DFT results

compound & space group & case & measured & theory & remark & result \\
\hline
CaNiZnSi2 & I-4m2 & - & - & DFT (PBEsol) & - & compression modulus 102 GPa \\
GeRu5 & P-3m1, No. 164 & - & - & optPBE-vdW & - & volume per atom 14.3 Å3/atom \\
ordered ZrSe1.5Te0.5 & P3m1, No. 156 & - & - & HSE06+D3(BJ) & - & enthalpy of formation -1.42 eV atom⁻¹ \\
RbSnGaF6 & P1 & - & - & DFT (PBEsol) & - & Debye temperature derived from elastic moduli 210.5 K \\
AgGa2LiTe4 & I-4, No. 82 & - & - & DFT (PBEsol) & - & CBM effective mass 0.12 m_e \\
pyroxene-type BiGaO3 & - & +1.5% biaxial strain in the (010) plane, other dimensions held & - & DFT (PBEsol) & - & lowest zone-center optical phonon frequency (negative if imaginary) 15.31 1/cm; average high-frequency dielectric constant 5.273; long-wavelength refractive index n∞ averaged over polarisation directions 2.296 \\
Ag2BaGeSSe3 & P1, No. 1 & - & - & DFT (r2SCAN) & - & hole effective mass (harmonic mean over directions) 0.404 m_e \\
tetragonal perovskite lead titanium oxide & - & +3% biaxial strain in the (100) plane, other dimensions held & - & HISS & - & computed direct band gap 4.489 eV \\
SrAg2PbS4 & I-42m & - & - & TM & - & density of electronic states g(E) within roughly 0.2 eV on either side of the Fermi level 0.565 states/eV per atom \\
Ca5O6V & C2/m, No. 12 & +2% uniaxial strain along [010] & - & r²SCANh & not the ground state & computed band gap 2.44 eV \\
10H-ZnS & P63mc & +1.5% biaxial strain in the (11-20) plane & - & DFT (r2SCAN) & - & strain-induced change in total energy 3.858 meV atom⁻¹; average in-plane stress (σxx + σyy)/2 (tensile > 0) 2.104 GPa \\
Ti3NbAl4 & Pm & - & - & r²SCAN-L & - & density of electronic states g(E) within roughly 0.4 eV on either side of the Fermi level 0.649 states/eV per atom; ΔE_mix vs. Pnma TiAl and Pnma NbAl -5.999 meV atom⁻¹ \\
Pd2RuSc3 & P4/mmm, No. 123 & - & - & MACE-MPA-0 (machine-learned potential) & - & enthalpy of formation -0.84 eV atom⁻¹ \\
cotunnite (lead dichloride) & Pnma, No. 62 & at 4 GPa & PbCl2 (orthorhombic, Pnma) at ambient pressure: Debye temperature 148.7 K (single crystal, 298 K, from elastic constants, isotropic Hill average from single-crystal elastic constants, Brillouin scattering) & DFT (r2SCAN) & - & Debye temperature derived from elastic moduli 187.8 K \\
OSb2TiZr & C2/m, No. 12 & - & - & DFT (r2SCAN) & - & enthalpy of formation -1.32 eV atom⁻¹ \\
magnesia (MgO) & Fm-3m, No. 225 & +1.5% shear strain between [001] and [110] & unstrained MgO (rock-salt, Fm-3m): band gap 7.8 eV (approximate) & PBEsol+D3(BJ) & - & computed direct band gap 4.626 eV \\
BrCl2Rb & P6_3/mmc, No. 194 & - & - & PBEsol+D4 & - & CBM effective mass 1.21 m_e \\
SrLaZnIn & F-43m & on the lattice of CaLaZnIn & - & MS-PBEl & - & density of electronic states g(E) within roughly 0.2 eV on either side of the Fermi level 0.645 states/eV per atom; mean Fermi speed 3.406 10⁵ m/s \\
alpha-gallium(III) nitride & - & - & electron mobility 1250 cm²/(V s) (wurtzite, 298 K), electron mobility 1250 cm²/(V s) (wurtzite, bulk), electron mobility 0.12 m²/(V s) (hexagonal, 300 K), hole mobility 30 cm²/(V s) (wurtzite) & PBEsol on HSE06 bands with spin–orbit coupling & - & one-third of the trace of the electron mobility tensor at 300 K 1749 cm²/Vs; electron mobility in the ab plane at 300 K 1802 cm²/Vs; c-axis electron mobility at 300 K 1645 cm²/Vs; 300 K electron mobility averaged within the strain plane 1723 cm²/Vs; electron drift mobility at 300 K, perpendicular to the strain plane 1802 cm²/Vs; Tr(μh)/3 at T = 300 K 62.37 cm²/Vs \\
SrAsH & P21/m & +1.6% biaxial strain in the (010) plane, other dimensions held & - & hybrid DFT (HSE06) & - & lowest zone-center optical phonon frequency (negative if imaginary) 61.49 1/cm \\
Ge4Pd3Pt & Pm, No. 6 & - & - & DFT (PBEsol) & - & enthalpy of formation -0.52 eV atom⁻¹ \\
C2K2MgO6 & R-3m, No. 166 & - & - & MACE-MPA-0 (machine-learned potential) & - & enthalpy of formation -2.07 eV atom⁻¹ \\
Cd3Ga2 & P-3m1, No. 164 & - & - & DFT (LDA) & - & enthalpy of formation 0.14 eV atom⁻¹ \\
Ru6TiW & P-6m2, No. 187 & - & - & HSEsol & - & volume per atom 13.5 Å3/atom \\